Simulation summary

Formula & Symmetry & Case & Method & Remark & Result \\
\hline
OH⁻ attack on SiH(GeH$_{3}$)(OH)–H (molecular model of SiGe) in water with rupture of the Si–H bond & - & associative pathway, 3 additional explicit waters, etchant concentration 1 mol/L & PBE0-D3(BJ)/SMD//B3LYP-D4 & this method missed its lab check & maximum Gibbs energy rise from the reactants or any minimum to a later transition state at 25 °C 59.8 kJ/mol; log10 k (Eyring, per bond, k in s⁻¹, 25 °C, 1 M etchant) 2.3 \\
gas-phase dissociation SbCl2(OSiMe3) → SbCl(OSiMe3) + Cl & - & - & PBE0-D3(BJ)//ωB97X-D3(BJ) & not checked against measurements & bond cleavage energy at 0 K 3.53 eV \\
slab of Pca2_1 Hf$_{0.5}$Zr$_{0.5}$O$_{2}$(001) in contact on both sides with the Si face of short-circuited CoSi$_{2}$(001) electrodes & - & 8 cation planes thick, ordered alloy, fluorite-type CoSi2 strained to fit the film, abrupt single-domain model, polarization counted from cubic fluorite, with 1/2 O added for each outermost cation at its top interface, polarized toward the top interface & RPBE on r²SCAN+rVV10 geometries & not checked against measurements; the electrode is strained by up to 5.1% & top-interface n-type SBH change from its stoichiometric value -0.42 eV \\
reaction MoH2(EtCp)2* + H* → MoH2(EtCp)* + EtCpH* on Mo(110) precovered with 9.1 H per nm² & - & 1.75 nm² cell, EtCpH: 1-ethylcyclopentadiene & r²SCAN+rVV10//rev-vdW-DF2 & the same calculation in rev-vdW-DF2 missed its lab check on clean surfaces' barriers; an adsorbate's ring lies on the surface, and has nearly left its metal; the barrier may be too low, as DFT didn't follow the whole path; DFT didn't follow the whole path & activation energy E$_{a}$ (reference: reactants adsorbed separately) 3.16 eV \\
H interstitial near the SiO$_{2}$/Si(001) interface (model 2) & - & 0.1 Å into Si, measured from interface 1, 2 Si bonds (q = +1), 1 Si bonds (q = -1) & TASK & one site in one model; a metastable level in HSE06; includes a wider rearrangement of the stack; its rebonding leaves an atom further out short of a bond; the same calculation in HSE06 missed its lab check & 0/-1 trap level above the silicon valence band edge 0.46 eV \\
scandium trialuminide & Pm$\bar{3}$m & Zr randomly substituted for Sc, mean over directions with stationary atoms, defect-to-lattice-site ratio 12.0:100, or 48% of the scandium positions & PBEsol + Kubo-Greenwood & the extrapolation to zero broadening is over 20% unsure & ρ$_{0}$ 10.1 micro-ohm cm; ρ$_{res}$/c (c = defect concentration) 0.84 μΩ cm per % of sites \\
rs-GaN with 4.17 cation% Zn and 4.17 cation% Ge & - & σ = 0, single SQS configuration, Ga$_{44}$Zn$_{2}$Ge$_{2}$N$_{48}$ & DFT (LDA) & the same calculation in HSE06 missed its lab check & calculated VBM–CBM gap (counting any defect levels) 0.24 eV \\
solid Mn(C7H11)(PMe3)(CO)2 (C7H11 has SMILES C=C(C)[CH-]C(=C)C) & - & molecular crystal, space group Pnma, Z = 4 & rev-vdW-DF2 & this method missed its lab check on differences between like compounds; melting and decomposition are ignored; this method overstates metal-organics' vapor pressures, on average over tenfold; a very soft mode may overstate the entropy and pressure; this functional's sublimation energies depend on the pseudopotentials & log₁₀(P$_{sat}$/Pa) at 25 °C -1.7; log₁₀(P$_{sat}$/Pa) at 50 °C -0.3; log₁₀(P$_{sat}$/Pa) at 100 °C 2.0; log₁₀(P$_{sat}$/Pa) at 150 °C 3.8; temperature for a sublimation pressure of 1 Torr 376 K \\
clean GaAs(110) & - & O atom (bonded to C and Si; one of 2 alike) of intact adsorbed Si(OEt)4, at a coverage of 0.74/nm² & r²SCAN ΔSCF on r²SCAN+rVV10 geometries & its lab check passed, but had no case like this & O 1s BE (vs. E$_{vac}$ of the adsorbate-free surface, one-point calibration to experiment) 537.86 eV \\
clean silicon (111) surface with a 2×2 array of adatoms & - & reaction GeH3Cl(g) → GeH3* + Cl* (dissociative adsorption; GeH3 goes to the Si rest atom and Cl to the Si adatom) at an adatom and the nearest rest atom (bare Si and bare Si), surface cell area 1.54 nm² & r²SCAN+rVV10 & - & formed Ge-Si bond length in the final state (FS) 2.38 angstrom; formed Cl-Si bond length in the final state (FS) 2.07 angstrom \\
the gas-phase reaction Fe(Me-amd)2 + H2O → Fe(OH)(Me-amd) + HMe-amd & - & Me-amd: N,N'-dimethylacetamidinato & PBE0-D3(BJ) & not checked against measurements; a ground state's spin is unsure & reaction entropy at 298 K and 1 bar 46 J/(mol K) \\
In-Ga-Zn oxide (amorphous, 1:2:1 metal atomic ratio) & - & Zn atom (bonded to 4 O; to 5 O without the defect; 2.46 Å from the defect) at an O vacancy (charge +2; the missing O was bonded to 2 Ga and 2 Zn; nearest metals Ga at 2.1 Å, Zn at 2.2 Å, Zn at 2.5 Å, Ga at 2.6 Å and Ga at 3.4 Å) & LAK on r²SCAN geometries & such values missed their lab check; a learned potential made the glass & ⁶⁷Zn NQCC (C_Q) 21.3 MHz \\
arsenic vacancy (V_As) in the vicinity of the Al$_{2}$O$_{3}$/In$_{0.5}$Ga$_{0.5}$As(110) interface & - & site 9.1 Å inside In$_{0.5}$Ga$_{0.5}$As from interface 2, where the lower (110) face of In$_{0.5}$Ga$_{0.5}$As meets Al$_{2}$O$_{3}$, with 2 Ga and 2 In nearest neighbours & DFT (r2SCAN) & one site in one model; the same calculation in HSE06 missed its lab check & Hubbard U of the defect level, U_eff, with q = +2 as the middle charge state -0.48 eV; Hubbard U of the defect level, U_eff, with q = +1 as the middle charge state 1.26 eV; Hubbard U of the defect level, U_eff, with q = 0 as the middle charge state -0.24 eV; Hubbard U of the defect level, U_eff, with q = -1 as the middle charge state 0.61 eV \\
gas-phase reaction of MoF5 with (CH3)2NNH2 to form Mo(CH3N(CH3)NH)F4 by proton transfer and HF elimination & - & - & ωB97X-D3(BJ) & - & entropy of reaction at 298 K and 1 bar -46.9 J/(mol K); zero-point energy difference (products minus reactants) -4.2 kJ/mol \\
ruthenium & P6$_{3}$/mmc & Ag randomly substituted for Ru, 3.1 defects per 100 lattice sites & r²SCAN on PBEsol geometries & - & approx. Ru share of PDOS(E$_{F}$) 99 %; approx. Ag share of PDOS(E$_{F}$) 1 % \\
a C vacancy near the interface of SiO2 on the polar faces of 4H-SiC (model 3) & - & 3.2 Å into the 4H-SiC from interface 2, the C face, (000-1), of 4H-SiC against SiO2, at a site bonded to 4 Si & DFT (r2SCAN) & one site in one model; a metastable level in HSE06; includes a wider rearrangement of the stack; the carrier is trapped on other atoms nearby; involves a charge that breaks a bond of the interface's own; the same calculation in HSE06 missed its lab check & trap energy E$_{T}$ − E$_{V}$ for the 0/-1 transition, with E$_{V}$ of 4H-SiC 2.29 eV \\
InGaZnO$_{4}$ (R3m) doped with tungsten to 7.7×10²⁰ atoms/cm³ (6.25% of the zinc sites) & - & Ga/Zn layer-ordered crystal, charge-neutral dopants repeated periodically, cell at the pristine-host r2SCAN lattice, dopant site 3m, spin-orbit omitted & LAK on r²SCAN geometries & the same calculation in HSE06 missed its lab check & calculated bandgap shift upon doping, measured between the host-like band edges 0.046 eV \\
reaction Al(N(CH3)2)I2* → AlI2* + N(CH3)2* on Al/Cu-terminated η2-CuAl(001) (axes b < c < a) & - & - & optB88-vdW//rev-vdW-DF2 & the same calculation in rev-vdW-DF2 missed its lab check; the saddle has no imaginary mode on a rigid slab & barrier height from the adsorbed reactant to the transition state 0.90 eV; transition-state energy referenced to the vapor-phase reactant -2.01 eV \\
β-Ga2O3 & C2/m & Al on Ga's site next to Zn on Ga's site, charge 0, spin 1/2, on the Ga site with 4 O at a mean 1.84 Å and the Ga site with 6 O at a mean 2.00 Å, about C1 symmetry, nucleus: Ga with 6 O at 1.93 to 2.09 Å, 3.43 Å from the atom with the most spin & PBEsol on HSE06 geometries & - & ⁶⁹Ga quadrupolar coupling constant C$_{Q}$ -13.1 MHz; spin density integrated over the atom's Voronoi cell -0.002 electrons \\
B4 zinc oxide & - & Cu substitutional on Zn, N↑ − N↓ equivalent to 2 μB at q = +1 and 1 μB at q = 0 & HISS & such values missed their lab check & effective phonon energy at charge +1, +1/0 configuration coordinate 44 meV; lattice relaxation energy in charge state 0, starting from the relaxed structure of charge state +1 0.89 eV; electron–phonon coupling strength (Huang–Rhys factor) in charge state 0, from the geometry of charge state +1 18; effective phonon energy at charge 0, +1/0 configuration coordinate 45 meV; emission FWHM at 0 K for electron capture in charge state +1 0.52 eV \\
clean TiN(100) & - & surface Ti atom (bonded to 5 N, and to Cl and W of the adsorbate; level with the adsorbate-free surface's top heavy atom) beside reacted WCl6 (split into Cl4W (on N and Ti) and 2 × Cl (on Ti)), at a coverage of 0.86/nm² & r²SCAN on r²SCAN+rVV10 geometries & other products may be lower & Bader charge on Ti in the ground state 1.77 e; final-state partial charge on Ti from Bader analysis, including the charge of the core hole 1.41 e \\
solid Ir(C5Me5)(cod) & - & molecular crystal, space group P21/c, 4 formula units per primitive cell, hypothetical packing copied from the Co analogue & rev-vdW-DF2 & this method missed its lab check on differences between like compounds & ΔZPE of sublimation -2.4 kJ/mol \\
an O vacancy near the interface of amorphous SiO2 on β-Ga2O3(-201) & - & 5.7 Å into the amorphous SiO2 from interface 1, at a site bonded to 2 Si & HISS & one site in one model; a metastable level in HSE06; the same calculation in HSE06 missed its lab check & (+1/0) CTL referenced to the VBM of β-Ga$_{2}$O$_{3}$ 1.50 eV \\
hafnium diboride & P6/mmm & Pt diffusing by the vacancy mechanism, substituting for Hf, as a complex with a vacant Hf site & RPBE on r²SCAN geometries & the same calculation in r2SCAN missed its lab check; may not be converged with the cell's size; an upper bound & E$_{a}$ for diffusion at constant c$_{v}$ 4.19 eV \\
superlattice of alternating (111) layers of perovskite BaTiO$_{3}$ and CaTiO$_{3}$ & - & 2 then 2 cation planes, unstressed, s.g. R3, a ≤ b ≤ c in pseudocubic axes & DFT (LDA) & not checked against measurements & lattice parameter a 3.871 angstrom; cell length b 3.871 angstrom; unit cell parameter c 3.871 angstrom; V per formula unit 57.99 Å³; average bond angle at anions shared by neighboring octahedra 164.9 degrees \\
subsurface interstitial Cl under the Rh(110) surface & - & 1.6 Cl atoms/nm², most stable site 2.15 to 4.3 Å deep & BEEF-vdW on rescaled rev-vdW-DF2 geometries & the same calculation in rev-vdW-DF2 missed its lab check on pure metals; metastable, as a structure with a displaced host atom lies over 1 eV lower & solution energy E$_{sol}$ of Cl relative to HCl(g) − ½ H$_{2}$(g) (E$_{sol}$ < 0 exothermic) 6.11 eV; ΔE vs. Cl(ads) 7.33 eV \\
Zn4SeS3 & P-43m & As on Zn's site, an ordered alloy & r²SCAN with HSE06 band edges & a charge may not be stable; the host's gap may be too narrow & (+/2+) level relative to the valence band maximum 0.21 eV; (+/2+) level's depth below the conduction band minimum 2.83 eV \\
clean AlN(10$\bar{1}$0) & - & surface Al atom (bonded to 3 N, and to Cl of the adsorbate; level with the adsorbate-free surface's top heavy atom; Al-N 1.88 to 1.94 Å, Al-adsorbate Cl 2.33 Å; one of 2 alike) beside the adsorbed product of the step TiCl4 → TiCl3* + Cl*, at a coverage of 1.08/nm² & PBEsol ΔSCF on r²SCAN+rVV10 geometries & its lab check passed, but had no case like this; its calibration, in a metal, may not carry over; the product may have lower forms & Al 2p3/2 BE (vs. E$_{vac}$ of the adsorbate-free surface, one-point calibration to experiment) 78.71 eV \\
the reaction SiBr3Cl* → SiBr3* + Cl* on Si-terminated HfSi(210) (axes b < c < a) & - & - & rev-vdW-DF2 & not checked against measurements & reaction energy E$_{rxn}$, non-interacting separate adsorbates -2.38 eV \\
Ni$_{2}$Al$_{3}$ & P$\bar{3}$m1 & freestanding NW (wire axis ∥ [10$\bar{1}$0], D = 0.74 nm), modeled as a periodic Al$_{14}$Ni$_{8}$ cell of 22 atoms & RPBE on rescaled r²SCAN geometries & partly reconstructed from the ideal cut; a lower structure may have been missed & smeared DOS at E$_{F}$ (Fermi level inside the gap) 0.225 states/(eV atom) \\
α-quartz silica & P3$_{2}$21 & defect pair of a C substitutional on Si and a S substitutional on O, lowest-energy configuration for each charge state & hybrid DFT (HSE06) & the supercell may bias an open shell's anisotropy; its two charges lie on unlike sites or axes; not checked against measurements & defect level E(+1/0) − E$_{v}$, hydrostatic strain with ΔV/V₀ = -1.5% 2.047 eV; defect level E(+1/0) − E$_{v}$, hydrostatic strain with ΔV/V₀ = +1.5% 2.090 eV; ε(+1/0) − E$_{VBM}$ at -2% biaxial (001) strain 2.028 eV; thermodynamic transition level (+1/0) relative to the valence band maximum, uniaxial stress along [100] giving -1% strain, energetically preferred orientation 2.065 eV; thermodynamic transition level (+1/0) relative to the valence band maximum, uniaxial stress along [100] giving +1% strain, energetically preferred orientation 2.098 eV \\
amorphous In-Zn-O with In:Zn = 5:1 & - & In atom (bonded to 6 O at 2.08 to 2.32 Å), non-defective cell, melt-quench realization 5 & r²SCAN with semicore states & such values missed their lab check, which had only other elements; a learned potential made the glass & ¹¹⁵In nuclear quadrupole coupling constant (C_Q) 220 MHz \\